{"formula": "Sr4Zn2SbAsBi2", "sg": "Cm", "xc": "r2SCAN+D3(BJ)", "remark": "doubtful: it includes the strain energy of another functional's geometry", "formation energy from the elements [eV/atom]": -0.95}
{"formula": "ordered Cs0.5K0.5BeBr3", "sg": "Cm", "case": "-1.5% isotropic strain within the (100) plane", "xc": "DFT-HSE06", "calculated band-gap energy [eV]": 5.63}
{"formula": "zinc silicon nitride", "sg": "P3m1", "case": "at 9 GPa", "xc": "DFT-r2SCAN", "change in cell volume [%]": -4.220}
{"formula": "Co2Al2Ge", "sg": "P-3m1", "xc": "RPA@r2SCAN", "formation energy from the elements [eV/atom]": -0.33}
{"formula": "ordered Cs0.5K0.5LiO", "sg": "Cm", "xc": "DFT-HSE06", "mass per unit volume [g cm⁻³]": 3.317, "mean NN distance [Å]": 2.185, "unit-cell parameter a [Å]": 11.17, "b-axis length [Å]": 3.535, "c [Å]": 6.530, "angle β between the conventional lattice vectors a and c [degrees]": 122.2}
{"formula": "Mo2SnP", "sg": "Pmn21", "xc": "PET-MAD-S 1.6 (machine-learned potential)", "remark": "without LO-TO splitting", "highest Γ-point phonon frequency [cm^-1]": 386}
{"formula": "Pd3Se2", "sg": "R32", "case": "at 5 GPa", "xc": "MACE-MPA-0 (machine-learned potential)", "min. optical phonon freq. at Γ (imag. as negative) [cm^-1]": 93.50}
{"formula": "ordered MgSn0.5Ge0.5N2", "sg": "I-4", "xc": "DFT-PBEsol", "c13 [GPa]": 121.8, "c33 [GPa]": 176.6, "c44 [GPa]": 111.8, "Poisson's ratio νH in the Hill approximation": 0.290, "polycrystalline longitudinal elastic wave velocity vl [km s⁻¹]": 6.971, "speed of sound (shear waves, polycrystal) [km s⁻¹]": 3.791}